DFT results

| Compound | Symmetry | Case | Functional | Remark | Result |
|---|---|---|---|---|---|
| C | Fd-3m | vanadium (V, which isn't a vacancy) on C's site, charge 0, spin 1/2, about D2d symmetry, nucleus: C with 3 C at 1.50 to 1.51 Å and 1 V at 1.81 Å, 1.81 Å from the atom with the most spin, mean of 4 alike | PBEsol on HSE06 geometries | not a gapped ground state in this method | isotropic ¹³C hyperfine coupling constant -12.7 MHz; axial component b of the carbon-13 hyperfine tensor (A∥ = a + 2b) -0.48 MHz; Voronoi spin population of the atom 0.004 electrons |
| 3C-SiC | - | Al on the Si site paired with a C vacancy defect, 3C polytype, charge 0, spin 1/2, about Cs symmetry, nucleus: C with 4 Si at 1.87 to 1.89 Å, 1.87 Å from the atom with the most spin, mean of 2 alike | r²SCAN on HSE06 geometries | in a test radical the isotropic part was over 25% off the all-electron value | isotropic ¹³C hyperfine coupling constant 19.7 MHz; axial component b of the carbon-13 hyperfine tensor (A∥ = a + 2b) 4.23 MHz |